We ran r2SCAN on RhLaGe$_{2}$Si (space group I4mm, #107) and found that its free-carrier plasma energy without interband screening is 4.39 eV, its minimum principal-axis bare plasma energy ħω_p,min is 4.34 eV, its lowest plasmon energy is 15.60 eV, its solar absorptance of an opaque sample is 44 %, its VLT (10 nm film) is 21 % and its bandwidth of hyperbolic dispersion is 0.00 eV.
We ran r2SCAN+rVV10 on ReWScO$_{8}$ (space group P3m1, #156) and found that its calculated smallest valence-to-conduction band separation at the same k-point is 3.66 eV and its calculated band-gap energy (incl. SOC) is 3.58 eV.
We ran r2SCAN on PtNiFe$_{6}$ (space group Cmmm, #65) and found that its net spin moment is 2.3 μB/atom.
When Ba$_{2}$AtBrF$_{2}$ (space group P4mm, #99) is calculated with r2SCAN+rVV10, the Ba 5p orbital occupancy per atom is 6.0, the DOS-weighted average of E − E$_{VBM}$ over occupied Ba 5p states is -11.36 eV, the At 6p orbital occupancy per atom is 5.7, the DOS-weighted average of E − E$_{VBM}$ over occupied At 6p states is -0.74 eV, the Br 4p orbital occupancy per atom is 5.8 and the DOS-weighted average of E − E$_{VBM}$ over occupied Br 4p states is -1.48 eV.
When monoclinic Ti$_{3}$Bi$_{4}$O$_{12}$ is calculated with r2SCAN, the elastic constant C$_{11}$ is 128 GPa, the elastic constant C$_{12}$ is 75.7 GPa, the elastic constant C$_{13}$ is 48.1 GPa, the elastic constant C$_{22}$ is 203 GPa, the elastic constant C$_{23}$ is 15.7 GPa and the elastic constant C$_{33}$ is 154 GPa.
When VTaKO$_{5}$ (space group C2/c, #15) is calculated with r2SCAN+U, the cell volume per atom is 14 A^3/atom.
We ran r2SCAN on CuSeF (space group Pmn2$_{1}$, #31) and found that its VLT (10 nm film) is 38 %, its bandwidth of hyperbolic dispersion is 0.65 eV and its average interband dielectric loss factor ε″ over the 800–2500 nm band is 25.
We ran HSE06 on NiLi$_{2}$F$_{4}$ (space group Imma, #74) and found that its largest absolute integrated magnetization in any Ni atomic sphere is 1.75 Bohr magnetons.
When AuAgLa$_{2}$ (space group Pm, #6) is calculated with r2SCAN, the La 5d orbital occupancy per atom is 2.2, the centre of gravity of the occupied La 5d states with respect to the Fermi energy is -1.87 eV, the La 4f orbital occupancy per atom is 0.1, the centre of gravity of the occupied La 4f states with respect to the Fermi energy is -1.92 eV, the Ag 4d orbital occupancy per atom is 9.7 and the centre of gravity of the occupied Ag 4d states with respect to the Fermi energy is -5.34 eV.
We ran r2SCAN on ZnPdSc (space group Cmcm, #63) and found that its lightness (L*) is 75, its a* is 7, its b* coordinate in CIELAB colour space is 8 and its CIE 1976 a,b chroma is 11.
We ran r2SCAN+rVV10 on SnHgCu$_{2}$Te$_{2}$S$_{2}$ (space group Fmm2, #42) and found that its modulus of rigidity (G) is 19.5 GPa, its Young modulus is 52.8 GPa, its Poisson's ratio ν is 0.35, its mass per unit volume is 6.31 g/cm3, its bulk modulus B is 59.5 GPa and its universal elastic anisotropy (A$_{U}$) is 0.86.
When GaIr$_{5}$Mg$_{2}$Si$_{2}$ (space group P4/mbm, #127) is calculated with r2SCAN, the lightness (L*) is 79, the a* is -2, the b* coordinate in CIELAB colour space is 8 and the CIE 1976 a,b chroma is 8.
We ran r2SCAN shifted to the HSE06 gap on MgSrSF$_{2}$ (space group P4mm, #99) and found that its direct absorption onset at α = 1 μm⁻¹ is 4.63 eV, its calculated absorption threshold measured from the band-gap energy is 0.07 eV, its direct absorption onset at α = 10 μm⁻¹ is 5.31 eV, its direct absorption coefficient at 589 nm is 0.00 per μm and its theoretical maximum power conversion efficiency of a 0.5 μm thick solar cell from direct absorption is 0.0 %.
We ran r2SCAN+rVV10 on BaBr4 (space group P-1) and found that its calculated smallest valence-to-conduction band separation at the same k-point is 2.16 eV.
When EuRb$_{2}$Cl$_{4}$ (space group I4/mmm, #139) is calculated with r2SCAN+U, the avg. spin mag. moment per Eu (own + induced) is 6.97 Bohr magnetons.
When C$_{2}$H$_{9}$Cl$_{2}$NNiO$_{4}$ (space group P2$_{1}$, #4) is calculated with r2SCAN+U+rVV10, the modulus of rigidity (G) is 14.7 GPa, the Young modulus is 38.1 GPa, the Poisson's ratio ν is 0.29, the mass per unit volume is 2.21 g/cm3, the bulk modulus B is 30.6 GPa and the universal elastic anisotropy (A$_{U}$) is 0.29.
When MgHfFe4 (space group F-43m) is calculated with r2SCAN, the interband part of Im ε(ω) at a photon energy of 3 eV is 17 and the interband part of Im ε(ω) at a photon energy of 5 eV is 7.9.
We ran r2SCAN on Zr4CuC2N (space group R-3m) and found that its modulus of rigidity (G) is 112 GPa, its Young modulus is 279 GPa, its Poisson's ratio ν is 0.24, its mass per unit volume is 6.82 g/cm3, its bulk modulus B is 180 GPa and its universal elastic anisotropy (A$_{U}$) is 0.42.
We ran r2SCAN on Zn$_{2}$Ni$_{3}$Ge (space group Cmmm, #65) and found that its distance between the nearest nickel and germanium atoms is 2.38 angstrom and its distance between the nearest nickel and zinc atoms is 2.49 angstrom.
We ran r2SCAN on Fe13Ge2 (space group P-1) and found that its NN Fe–Fe separation is 2.42 angstrom and its distance between the nearest iron and germanium atoms is 2.48 angstrom.
When PtCs$_{2}$H$_{4}$ (space group P4$_{2}$/mnm, #136) is calculated with r2SCAN, the bulk modulus B$_{0}$ is 14 GPa.
We ran r2SCAN on CsSbF4 (space group Pbam) and found that its mean atoms-in-molecules (AIM) charge on Cs is 0.94 e, its mean atoms-in-molecules (AIM) charge on Sb is 2.19 e and its mean atoms-in-molecules (AIM) charge on F is -0.78 e.
When Ga$_{4}$AuPtY$_{2}$ (space group Amm2, #38) is calculated with r2SCAN, the ΔE$_{f}$ is -0.9 eV atom⁻¹.
We ran r2SCAN+U+rVV10 shifted to the HSE06 gap on FeYKCl$_{6}$ (space group C2, #5) and found that its index of refraction at 589 nm for light polarized 7° from the c-axis is 1.71, its refractive index (589 nm, nearly ⊥ bc plane) is 1.74 and its refractive index for 589 nm light polarised parallel to the b-axis is 1.75.
When C$_{10}$H$_{12}$N$_{2}$O$_{4}$Zn (space group P2/c, #13) is calculated with r2SCAN+rVV10, the bulk modulus B$_{0}$ is 21 GPa.
We ran r2SCAN on NpYK$_{2}$O$_{6}$ (space group Fm$\bar{3}$m, #225) and found that its energy separation between the two lowest conduction bands is 0.81 eV, its effective hole mass is 2.7 mₑ, its m$_{dh}$* is 24 mₑ, its effective valence band density of states (300 K) is 3e+21 cm⁻³ and its E(VB) − E(VB−1) is 0.00 eV.
We ran r2SCAN on Al$_{2}$Fe$_{2}$YC (space group P4/mmm, #123) (remark: metallic, and in good metals electrons carry most of the heat) and found that its ratio of bulk to shear moduli (K/G) is 1.40, its longitudinal wave velocity is 6.87 km s⁻¹, its shear-wave speed c$_{s}$ is 4.16 km s⁻¹, its Debye sound velocity v$_{D}$ is 4.59 km s⁻¹, its Debye temperature is 565 K and its κ$_{min}$ is 1.4 W/m·K.
We ran r2SCAN on TaNbMo6 (space group Amm2) and found that its D(E$_{F}$) with spin-orbit interaction is 0.41 per eV per atom.
When Mn$_{2}$Te$_{2}$Se (space group R$\bar{3}$m, #166) is calculated with r2SCAN+rVV10, the interband part of Im ε(ω) at a photon energy of 3 eV is 7.5 and the interband part of Im ε(ω) at a photon energy of 5 eV is 6.7.
When Co2PtSe6 (space group C2/m) is calculated with r2SCAN+rVV10, the mean atoms-in-molecules (AIM) charge on Co is 0.55 e, the mean atoms-in-molecules (AIM) charge on Pt is 0.14 e and the mean atoms-in-molecules (AIM) charge on Se is -0.21 e.
We ran r2SCAN shifted to the HSE06 gap on CoLiSe$_{2}$ (space group P$\bar{3}$m1, #164) and found that its calculated absorption threshold measured from the band-gap energy is 0.64 eV, its direct absorption onset at α = 10 μm⁻¹ is 1.86 eV, its direct absorption coefficient at 589 nm is 38 per μm and its theoretical maximum power conversion efficiency of a 0.5 μm thick solar cell from direct absorption is 15.4 %.
When In$_{4}$NiLa (space group Cmcm, #63) is calculated with r2SCAN, the bandwidth of hyperbolic dispersion is 0.00 eV and the average interband dielectric loss factor ε″ over the 800–2500 nm band is 45.